- a C vacancy near the interface of SiO2 on 4H-SiC(1-100), 1.2 Å into the 4H-SiC from interface 2, at a site bonded to 4 Si: TASK (remark: one site in one model; shallow levels aren't counted; the carrier is trapped on other atoms nearby; involves a charge that breaks a bond of the interface's own) favored charge state with the Fermi energy at the 4H-SiC VBM 2 e, defect charge state with the Fermi level at the conduction band edge of 4H-SiC -2 e